## La4Zn2In in R-3m
r²SCAN results
DOS near E_F (about ±0.4 eV): 1.037 states/eV per atom

## In4SSe2Te3 in Cm, Sb-for-Te substitution (Sb_{Te}) (site 1 of 3), substitution level 1/9
DFT-LDA results
DOS near E_F (about ±0.4 eV): 0.334 states/eV per atom

## Nb5SnGe2 in Fmmm
r2SCAN+D3(BJ)-ATM results
DOS near E_F (about ±0.4 eV): 0.415 states/eV per atom

## ZrSnS3Se in Cm, neutral vacant Zr site (Va_{Zr}), supercell of 36 atoms
rVV10 results
DOS near E_F (about ±0.4 eV): 0.222 states/eV per atom

## TaMo3Se6Te2 in Cm
rVV10 results
DOS near E_F (about ±0.4 eV): 0.411 states/eV per atom

## Y3Zr3TaN8 in R-3m, neutral Ta-on-Zr antisite defect (Ta_{Zr}), supercell of 30 atoms
r²SCAN results
DOS near E_F (about ±0.4 eV): 0.192 states/eV per atom

## As10Te3 in R-3m, neutral As-on-Te antisite defect (As_{Te}) (3-fold site), supercell of 52 atoms
DFT-LDA results
DOS near E_F (about ±0.4 eV): 0.188 states/eV per atom

## TaW3Mo3N7 in Cm, Cr-for-Mo substitution (Cr_{Mo}) (site 1 of 3), substitution level 1/9
r²SCAN results
DOS near E_F (about ±0.4 eV): 0.442 states/eV per atom
spin polarization around the Fermi energy: 3.62 %
net spin magnetic moment per cell: 3.13 μB
maximum local spin moment: 2.641 μB

## Cu3AgO4 in Pmmm
rSCAN results
DOS near E_F (about ±0.4 eV): 0.522 states/eV per atom

## MgY3Ag4 in P4/mmm, Sc-for-Y substitution (Sc_{Y}) (site 3 of 3), substitution level 1/12
MS-PBEl results
DOS near E_F (about ±0.4 eV): 0.677 states/eV per atom

## Ca2Ir4ZnGe3 in C222, Ga-for-Ge substitution (Ga_{Ge}) (5-fold site), substitution level 1/9
r²SCAN results
DOS near E_F (about ±0.4 eV): 0.340 states/eV per atom

## NbW2S4Te2 in P1, neutral W-on-Te antisite defect (W_{Te}) (site 1 of 2), supercell of 36 atoms
r²SCAN results
DOS near E_F (about ±0.4 eV): 0.266 states/eV per atom

## Hf3NiC in Cmcm
GGA-PBEsol results
DOS near E_F (about ±0.4 eV): 0.670 states/eV per atom

## Zr4FeGa in P4/mcc, neutral native Ga interstitial (Ga_{i}), supercell of 24 atoms
DFT-LDA results
DOS near E_F (about ±0.4 eV): 1.106 states/eV per atom

## Hf2NbAl in P4/mmm
GGA-PBEsol results
DOS near E_F (about ±0.4 eV): 1.003 states/eV per atom

## Ca2La3Sn3 in P63/mcm, neutral H interstitial, 32-atom cell
r²SCAN results
DOS near E_F (about ±0.4 eV): 0.391 states/eV per atom